At the DFT (r2SCAN) level, Zr2RhPt (space group #38) shows a shear modulus of 43.1 GPa, a Young's modulus of 119 GPa, a Poisson ratio of 0.38, a density of 10.7 g/cm³, a hydrostatic bulk modulus of 169 GPa and a universal anisotropy index of 0.97.